## a free-standing (011) film of 8 cation layers cut from antipolar orthorhombic (Pbca) Hf0.5Zr0.5O2, indexed on a 10.0 × 5.2 × 5.1 Å cell, Hf and Zr in alternate planes, with 6 H2O taken up on each face per 73 Å² cell
r2SCAN+rVV10 results
remark: not checked against measurements; some molecules are loosely bound and turn easily; sensitive to the arrangement of H
cation interlayer distance d_1,2, counted from the higher-vacuum-level face: 1.751 Å
cation interlayer distance d_2,3, counted from the higher-vacuum-level face: 1.846 Å
cation interlayer distance d_3,4, counted from the higher-vacuum-level face: 1.809 Å
cation interlayer distance d_4,5, counted from the higher-vacuum-level face: 1.831 Å
cation interlayer distance d_5,6, counted from the higher-vacuum-level face: 1.807 Å
cation interlayer distance d_6,7, counted from the higher-vacuum-level face: 1.851 Å